Calculated properties

Calculations on Al2GeSb2 (P3m1) with r2SCAN+rVV10 yield a mass density of 4.40 g cm⁻³, an E$_{compound}$ − E$_{competing}$ phases of 30 meV/atom, an atomization energy per atom of 3.59 eV/atom and a DOS(E$_F$) of 0.03 per eV per atom.
With r2SCAN+U, we obtain for V3O4F (Cc) a highest magnetic moment on any atom of 1.48 μ_B, a μ_0M_s of 0.00 T and a magnetic energy difference ΔE = E$_{other}$ − E$_{FM}$ (lowest-energy other order) of -18.3 meV per magnetic atom.
With derived from the RPA on the spins' coupling (on r2SCAN+U's orbitals), we obtain for FeIn2AlO6 (Pmmn) a ΔE$_{RPA}$ = E(FM) − E(lowest antiparallel order) of 87 meV per magnetic atom.
With r2SCAN+rVV10, we obtain for MgGaBi (P3m1, No. 156) a G of 15 GPa and a Young modulus of 41 GPa.
Calculations on Ca2Bi2(PO4)3Cl (P1) with r2SCAN+rVV10 yield a G of 32 GPa and a Young modulus of 79 GPa.
Calculations on LiRuGe (Cmcm) with DFT (r2SCAN) yield a mass density of 7.54 g cm⁻³, an E$_{compound}$ − E$_{competing}$ phases of 1 meV/atom, an atomization energy per atom of 4.24 eV/atom and a DOS(E$_F$) of 0.29 per eV per atom.
Calculations on Li$_5$AsO (C2/m, No. 12) with r2SCAN+rVV10 yield a K$_0$ of 46 GPa.
With DFT (r2SCAN), we obtain for Hf$_2$Mn$_4$InGa$_2$C$_3$ (Cmcm, No. 63) a highest magnetic moment on any atom of 2.62 μ_B, a μ_0M_s of 0.00 T, an absolute DOS spin polarization at E$_F$ of 0.00 % and a magnetic energy difference ΔE = E$_{other}$ − E$_{FM}$ (lowest-energy other order) of -20 meV per magnetic atom.
With r2SCAN+U+rVV10, we obtain for PbTiO$_2$ (C2/m, No. 12) a magnetization M of 0.00 μ_B/atom.
Calculations on Tl$_2$BeSnTe$_4$ (I$\bar{4}$2m, No. 121) with r2SCAN+rVV10 yield an enthalpy of formation of -0.33 eV/atom.
With DFT (r2SCAN), we obtain for the (001) surface of Co5Ga6 (Immm) an E$_{surf}$ of 1.47 J m⁻².
Calculations on HfTiMnNiSi$_2$ (P2$_1$/m, No. 11) with PBEsol+DMFT at 600 K with a fixed double counting, paramagnetic yield a band gap of the paramagnetic state from DMFT of 0.0 eV, a ratio of the DMFT effective mass to the band mass of 2.60, a Sommerfeld parameter γ per f.u. in dynamical mean-field theory (DMFT) of 33.2 mJ/(mol K²), an instantaneous local moment (DFT+DMFT) of 2.49 μ_B and a long-time μ$_{loc}$ (DMFT) of 1.60 μ_B.